Computed values

YSbS3 [P2_1/m], tellurium on the antimony site, in the growth limit that most favours this defect; r2SCAN+rVV10 with HSE06 band edges (remark: further charges may be stable); formation energy for EF in the middle of the band gap: 0.64 eV
HgBeS2 [Pna21], S vacancy, site 4a at 0.11 0.16 0.6, in the growth that favours it most; r2SCAN with HSE06 band edges (remark: further charges may be stable); formation energy for EF in the middle of the band gap: 1.44 eV
YScSe3 [C2/m], Mg on Y's site, in the growth that favours it most; r2SCAN+rVV10 with HSE06 band edges (remark: further charges may be stable); formation energy for EF in the middle of the band gap: 0.35 eV
AlK3P2 [P-1], samarium on the potassium site, most favourable growth environment for this defect, position 2i, (x, y, z) = (0.16, 0.08, 0.81); r2SCAN+rVV10 with HSE06 band edges; formation energy for EF in the middle of the band gap: 1.15 eV
Bi3Ca5F [I4/mcm], interstitial calcium, in the growth limit that most favours this defect; r2SCAN+rVV10 with HSE06 band edges (remark: further charges may be stable); formation energy for EF in the middle of the band gap: 3.19 eV
orthorhombic scandium tungstate, hydrogen at an interstitial site, in the growth limit that most favours this defect; r2SCAN with HSE06 band edges; formation energy for EF in the middle of the band gap: 0.52 eV
Sc2ZnO4 [Fd-3m], aluminum on the zinc site, in the growth limit that most favours this defect; r2SCAN with HSE06 band edges; formation energy for EF in the middle of the band gap: -0.18 eV
AgTaS3 [Cmcm], Ag on Ta's site, in the growth that favours it most; r2SCAN with HSE06 band edges (remark: further charges may be stable); formation energy for EF in the middle of the band gap: 2.91 eV
TeO2 (tellurium(IV) oxide) [Fdd2], antimony on the tellurium site, in the growth limit that most favours this defect; r2SCAN with HSE06 band edges; formation energy for EF in the middle of the band gap: 0.57 eV
ScPSe3S [P-1], zirconium on the scandium site, in the growth limit that most favours this defect; r2SCAN+rVV10 with HSE06 band edges (remark: further charges may be stable); formation energy for EF in the middle of the band gap: 0.55 eV
C7H6Cl2N4 [P2_1/c], selenium on the chlorine site, 4e site (0.39, 0.1, 0.78), in equilibrium with the decomposition products of the host; r2SCAN+rVV10 with HSE06 band edges; formation energy for EF in the middle of the band gap: 3.00 eV
SnSiSe3 [P2_1/c], phosphorus on the silicon site, in the growth limit that most favours this defect; r2SCAN+rVV10 with HSE06 band edges (remark: further charges may be stable); formation energy for EF in the middle of the band gap: 0.94 eV